Simulation summary

compound  system  functional  remark  harmonic wavenumber [cm-1]
otherwise hydrogen-saturated 2×1 silicon (001) surface  band of the Si-H stretch of SiH bonded to Ge and two Si (one mode per cell) at the reacting site after the step Si2H6(g) → Si2H5* + H* (at the two atoms of one dimer (bare Si and bare Ge)), computational cell 2.4 nm² in area  GGA-PBEsol  the product may have lower forms  2093
alpha-quartz SiO<sub>2</sub>  B interstitial, charge +1, C1 symmetry, local vibrational mode: the highest of 3  RPBE at r2SCAN's lattice  its lab check passed, but had no case like this; the structure may be metastable in r2SCAN  1552